[r2SCAN meta-GGA] SnZrAl6 [No. 38]: average volume per atom = 18 Å³ per atom
[MS1] BaCaMg [I4mm], -1% biaxial strain in the (110) plane: near-Fermi-level density of states (DOS, window half-width ≈ 0.2 eV) = 1.068 states/eV per atom, Fermi velocity averaged over the Fermi surface = 3.355 10⁵ m/s, total energy per atom referenced to zero strain = 1.208 meV/atom, mean biaxial stress (tension positive) = -0.392 GPa
[v2-sregTM] ZnTa2N4 [Fd-3m]: calculated minimum direct energy gap = 0.398 eV
[DFT (PBEsol)] SnGaTi4 [No. 187]: average volume per atom = 17 Å³ per atom
[PET-OMat-S (machine-learned potential)] fluorite-type CoSi2, +4.5% shear deformation between [110] and [001]: total energy per atom referenced to zero strain = 7.082 meV/atom, tangential stress = 3.684 GPa
[DFT-LDA] AlIn5P4As2 [No. 156] (remark: doubtful: the gap is so narrow that the bands may be inverted): hole effective mass (harmonic mean over directions) = 0.077 m_0
[LAK] CdSbP [No. 5], uniaxial strain ε = +1% along [100]: calculated minimum direct energy gap = 1.348 eV
[r2SCAN meta-GGA] ordered Ba0.25Sr0.75O2 [No. 44]: ΔE_f = -2.0 eV atom⁻¹
[DFT (PBEsol)] MgZn4S3Se2 [R3m], +3.6% uniaxial strain along [1-100]: total energy per atom referenced to zero strain = 6.589 meV/atom, tension-positive uniaxial stress = 2.819 GPa
[HSE06 hybrid DFT] GaSc2YN4 [No. 6]: volumetric mass density = 4.562 g cm⁻³, avg. NN distance r_NN = 2.053 Å, a-axis lattice constant = 4.826 Å, lattice constant b = 3.586 Å, length of lattice vector c = 6.405 Å, lattice angle β of the conventional cell = 90.11 °
[r2SCAN meta-GGA] ordered Sn0.5Ge0.5O2 [No. 119], under biaxial strain of +1% in the (001) plane (remark: without LO-TO splitting): highest Γ-point phonon frequency = 792 cm⁻¹
[DFT (PBEsol)] ZnTe [No. 156]: lowest zone-centre optic mode frequency (negative when imaginary) = 17.15 cm⁻¹